Calculated properties

At the r²SCAN+rVV10 level, RbMn2SbTe (space group I4mm, #107) shows a volume of 29.6 A^3/atom.
At the r²SCAN level, PdAuPb (space group Pnma, #62) shows a volume of 19.7 A^3/atom.
At the r²SCAN+U level, LiCoV2O7 (space group C2, #5) shows a volume of 11.0 A^3/atom.
According to r²SCAN, Pt2CuZn (space group P4/mmm, #123) has a volume of 13.8 A^3/atom.
At the PBE level, DyPt2Sn (space group P6_3/mmc, #194) shows a volume of 20.5 A^3/atom.
At the r²SCAN+rVV10 level, barium hexafluorohafnate (BaHfF6) (space group Cmme, #67) shows a volume of 14.5 A^3/atom.
At the r²SCAN level, Na3MgVO5 (space group C2/m, #12) shows a volume of 10.5 A^3/atom.
At the r²SCAN+U+rVV10 level, VReCl6 (space group P-31c, #163) shows a volume of 22.9 A^3/atom.
At the r²SCAN level, NbFe4Al5 (space group C2/m, #12) shows a volume of 12.6 A^3/atom.
According to r²SCAN+rVV10, ThAsTe (space group P4/nmm, #129) has a volume of 27.3 A^3/atom.
At the HSE06+D3 level, CuGaSi2P4 (space group I-42m, #121) shows a volume of 17.8 A^3/atom.
According to r²SCAN+U, CdHfF6 (space group Fm-3m) has a volume of 18.8 A^3/atom.